[r²SCAN] C40 HfSn₂, biaxial ε_∥ = +1.2%, (0001) plane: mean atomic volume = 22.7 Å³/atom